Calculated properties

1. Nb2Ni3Si (No. 212): r²SCAN shear elastic modulus 119 GPa, elastic modulus 304 GPa
2. Sm3Ru2Ge4 (C2/m): r²SCAN shear elastic modulus 53 GPa, elastic modulus 136 GPa
3. MoO3 (No. 198): r²SCAN shear elastic modulus 36 GPa, elastic modulus 75 GPa
4. Gd5Si3 (No. 193): r²SCAN shear elastic modulus 45 GPa, elastic modulus 110 GPa
5. Lu6V36C35 (No. 12): r²SCAN shear elastic modulus 161 GPa, elastic modulus 387 GPa
6. Ca5AlSiSb (No. 46): r²SCAN shear elastic modulus 25 GPa, elastic modulus 61 GPa
7. Al2Ge5O13 (No. 2): r2SCAN+rVV10 shear elastic modulus 146 GPa, elastic modulus 367 GPa
8. AlTaO4 (C2/m): r2SCAN+rVV10 shear elastic modulus 87 GPa, elastic modulus 229 GPa
9. ordered CdTe0.125S1.875 (No. 146): r2SCAN+rVV10 shear elastic modulus 26 GPa, elastic modulus 69 GPa
10. Ca5Ti2N6 (No. 12): r²SCAN shear elastic modulus 47 GPa, elastic modulus 119 GPa
11. Cu2Nb3O10 (No. 14): r²SCAN shear elastic modulus 72 GPa, elastic modulus 191 GPa
12. Na4Sn3GeP4 (No. 156): r2SCAN+rVV10 shear elastic modulus 24 GPa, elastic modulus 60 GPa
13. TiTaN3 (No. 63): PBEsol shear elastic modulus 147 GPa, elastic modulus 377 GPa
14. NiPt (R-3m): r²SCAN shear elastic modulus 86 GPa, elastic modulus 229 GPa
15. WZnAl2 (No. 139): r²SCAN shear elastic modulus 120 GPa, elastic modulus 290 GPa
16. BiNbO4 (P2/c): r²SCAN shear elastic modulus 55 GPa, elastic modulus 144 GPa
17. RbNbO3 (No. 13): r²SCAN shear elastic modulus 12 GPa, elastic modulus 32 GPa
18. Re7CN2 (No. 194): r²SCAN shear elastic modulus 234 GPa, elastic modulus 592 GPa
19. ZnTlGaSb2 (No. 100), without spin polarization: r2SCAN+rVV10 shear elastic modulus 24.8 GPa, elastic modulus 64 GPa
20. Cs3Ta2As4O12Cl (No. 166): r²SCAN shear elastic modulus 22 GPa, elastic modulus 54 GPa
21. La7Al4B36 (No. 139): r²SCAN shear elastic modulus 115 GPa, elastic modulus 277 GPa
22. Mn6In2O9 (No. 162): r²SCAN shear elastic modulus 54 GPa, elastic modulus 143 GPa
23. 1T-GeS2 (P-3m1): r2SCAN+D4 shear elastic modulus 26 GPa, elastic modulus 65 GPa; vs lab value: GeS2 (amorphous): shear modulus 8.9 GPa, Young's modulus 20 GPa
24. Sc5Zr2Ta3Os10 (No. 12): r²SCAN shear elastic modulus 121 GPa, elastic modulus 308 GPa